Computed values

formula	space group	case	method	result
K2PaF7	C2/c	(20-1) surface, ending in half a plane of F over F	r2SCAN meta-GGA	specific surface energy 0.30 J/m2
θ-alumina	C2/m	migration of the Ge interstitial, q = 0	HSE06 hybrid DFT	migration barrier along [0 1 0] 0.42 eV
(111)-oriented cubic GdBe13 surface	Fm-3c	terminated by a half-occupied layer of Be, with a half-occupied layer of Be, a half-occupied layer of Be and 3 Be beneath	r2SCAN meta-GGA	vacuum work function 4.57 eV
rhombohedral SrCaIrAl	R3m	-	r2SCAN+rVV10	shortest Ir–Al distance 2.44 Å; shortest Ca–Al distance 3.11 Å; shortest Sr–Ir distance 3.27 Å